Simulation summary

1. Si2H6* → SiH3SiH2* + H* on I-precovered, Si-terminated NbSi2(10-12) (5.2 I/nm²), 1.53 nm² cell: harmonic transition-state theory on r2SCAN+rVV10//rev-vdW-DF2 (remark: the same calculation in rev-vdW-DF2 missed its lab check on clean surfaces' barriers; the layer rearranges into a higher form than its reference, and a lower one may exist; any barrier to entering the layer is left out; no saddle, as the path falls straight to the products) log10 of the reaction probability per collision from the gas (300 °C, if the layer doesn't block it) -0.4
2. WOCl3 on Si-terminated tetragonal WSi2(112) with 12.1 preadsorbed O atoms per nm², 1.24 nm² cell: optB88-vdW//rev-vdW-DF2 (remark: the same calculation in rev-vdW-DF2 missed its lab check on clean surfaces; the surface itself rearranges; the layer rearranges into a higher form than its reference, and a lower one may exist; an adsorbed state may be short-lived; may include a further rebuilding of the surface) adsorption energy (negative if bound) -0.53 eV, change in adsorption energy from the clean surface (positive if weaker) 2.51 eV
3. a Si vacancy with added 3 H near the interface of SiO2 on Si0.75Ge0.25(001) strained to Si, 3.5 Å into the Si0.75Ge0.25 from interface 1: HISS (remark: one site in one model; the same calculation in HSE06 missed its lab check) transition level above valence band of Si0.75Ge0.25 (0/-1) 0.84 eV
4. hydroxylated wurtzite ZnO(10-10), with 3.0 terminal OH, 3.0 bridging OH and 3.0 H2O per nm², etch step *Zn + *OH + HF(g) → *Zn-F + H2O(g) (HF turning OH into H2O), 1.34 nm² cell: HSE06-D3(BJ)//r2SCAN+rVV10 calculated gap of the thin slab with its surface states (before the step) 3.11 eV, highest occupied level of the slab (before the step, relative to vacuum) -6.80 eV, lowest unoccupied level of the slab (before the step, relative to vacuum) -3.69 eV, calculated gap of the thin slab with its surface states (at the transition state) 3.11 eV, calculated gap of the thin slab with its surface states (after the step, with any gaseous product gone) 3.11 eV, highest occupied level of the slab (after the step, with any gaseous product gone, relative to vacuum) -7.08 eV
5. a Si vacancy with added H near the interface of SiO2 on 4H-SiC(11-20), 2.3 Å into the 4H-SiC from interface 1: HISS (remark: one site in one model; the defect moves or rebonds away from this site; its rebonding leaves an atom further out short of a bond; the passivant doesn't stay bonded at the defect; its depth differs with its charge; not checked against measurements) binding energy (positive if bound) relative to a free H atom (charge +2 before and after) 3.06 eV, binding energy (positive if bound) relative to a free H atom (charge +1 before and after) 3.40 eV, binding energy (positive if bound) relative to a free H atom (Fermi level at the VBM of 4H-SiC) 3.06 eV, binding energy (positive if bound) relative to a free H atom (Fermi level at mid-gap of 4H-SiC) 3.48 eV
6. H diffusion along the coincidence interface of Ir(111) with O-terminated α-quartz SiO2(0001), matched at 13:4 surface cells, rotated by 13.9°, SiO2 strained by -0.4% and -0.4%: GGA-PBEsol (remark: the same calculation in r2SCAN missed its lab check; an idealized interface) activation energy including any defect formation (along [-101]) 0.81 eV, activation energy including any defect formation (along [1-21]) 0.81 eV, activation energy in the easiest direction minus the bulk's 0.38 eV, activation energy in the easiest direction minus the bulk's, plus the segregation energy -1.76 eV
7. TaN (P-6m2), Os migration by the interstitial mechanism: optB86b-vdW on r2SCAN geometries (remark: not checked against measurements) migration barrier (within the (001) plane) 1.66 eV, upper bound on the migration barrier (in all three dimensions) 3.40 eV, solution energy at the highest saddle (against bulk Os) 14.46 eV
8. polar orthorhombic hafnium(IV) oxide (Pca21, No. 29), Ta–La complex (Ta_Hf–La_Hf), charge +1, spin 1/2, about C1 symmetry, nucleus: La with 8 O at 2.29 to 2.91 Å, part of the defect, 2.31 Å from the atom with the most spin: HSE (remark: a lower, rearranged state exists; the electron may be partly the host's own; the isotropic part lacks core polarization) principal ¹³⁹La hyperfine value (smallest in size) 81.7 MHz, principal ¹³⁹La hyperfine value (middle in size) 82.6 MHz, principal ¹³⁹La hyperfine value (largest in size) 223 MHz
9. silicon (111) surface terminated with one OH group per outermost atom, band of the torsion of OH bonded to Si (the higher in wavenumber of 2 such; one mode per cell) at the reacting site after the step O-H* + MoO2Cl2 → O-MoO2Cl* + HCl, 1.2 nm² cell: rev-vdW-DF2 (remark: not checked against measurements; an idealized termination; the product may have lower forms) infrared intensity (per cell, field normal to the surface) 0.0 km/mol
10. pristine Cu(100) slab, band of the antisymmetric Si-C stretch of CH3 bonded to Si (mixed with the rock of CH3 bonded to Si; 2 modes per cell) at the reacting site after the step SiMe3(NMe2) → SiMe3* + NMe2*, 1.0 nm² cell: rev-vdW-DF2 (remark: not checked against measurements; the product may have lower forms) infrared intensity (per cell, field normal to the surface) 0.0 km/mol
11. corundum (aluminum(III) oxide), C–C complex (C_O–C_O), charge 0, spin 1, about C1 symmetry, nucleus: Al with 5 O at 1.86 to 2.06 Å, 3.28 Å from the atom with the most spin: r2SCAN on HSE06 geometries quadrupole coupling eQVzz/h of ²⁷Al -4.79 MHz, net spin on the atom (in its Voronoi cell) 0.058 electrons
12. one Br atom on free-standing monolayer 1H-WS2 with two S vacancies, one in each face and as close as they can be: HSE06-D3(BJ) on r2SCAN+rVV10 geometries (remark: r2SCAN+rVV10 missed the one such barrier measured; bonds of the sheet break open; new bonds form within the sheet; an electronic state is unsure; partly strain, at r2SCAN+rVV10's lattice constant) energy relative to the free atom (at the transition state for passing through) 1.28 eV, energy relative to ½ Br2 (at the transition state for passing through) 2.44 eV, energy relative to an adatom on the pristine sheet (at the transition state for passing through) 1.99 eV
13. gas-phase oxidative addition Pt(acac)2 + CH4 → PtH(acac)2(CH3), acac: acetylacetonate: transition-state theory with Eckart tunneling on ωB97M-V//ωB97X-D3(BJ) (remark: this method missed its lab check on rates; may be far slower at low pressure) log10 of the reaction probability per collision (100 °C, high-pressure limit) -24.9, log10 of the reaction probability per collision (200 °C, high-pressure limit) -20.2, log10 of the reaction probability per collision (300 °C, high-pressure limit) -17.2, log10 of the reaction probability per collision (400 °C, high-pressure limit) -15.0
14. clean (100) surface of MgO, ligand transfer O* + CF4 → O-CF3* + F*, which hands F to a top Mg atom (originally bonded to 5 O), 1.41 nm² cell: transition-state theory on rev-vdW-DF2//r2SCAN+rVV10 (remark: not checked against measurements) log10 of the rate of crossing the barrier in s⁻¹ (from the gas at 1 Torr, per free site, 150 °C) -22.2, log10 of the rate of crossing the barrier in s⁻¹ (from the gas at 1 Torr, per free site, 250 °C) -17.6, log10 of the rate of crossing the barrier in s⁻¹ (from the gas at 1 Torr, per free site, 350 °C) -14.5, log10 of the rate constant of crossing the barrier in s⁻¹ (from the adsorbed state, 150 °C) -13.6, log10 of the rate constant of crossing the barrier in s⁻¹ (from the adsorbed state, 250 °C) -8.8
15. reaction Ni(dmap)2* → Ni(dmap)* + dmap* on Al-terminated NiAl(100), dmap: 1-dimethylamino-2-propoxide: optB88-vdW//rev-vdW-DF2 (remark: the same calculation in rev-vdW-DF2 missed its lab check) energy of the transition state relative to the gas-phase reactant -5.81 eV
16. adatom-reconstructed clean Ge(111)-2×2, reaction GeH3SiH3(g) → GeH2SiH3* + H* (dissociative adsorption; GeH2SiH3 goes to the Ge rest atom and H to the Ge adatom) at an adatom and the nearest rest atom (bare Ge and bare Ge), 1.66 nm² cell: RPBE//r2SCAN+rVV10 (remark: not checked against measurements) adsorption energy before reaction (negative if bound) 0.21 eV, reaction energy (from the separated reactants to the product) -0.33 eV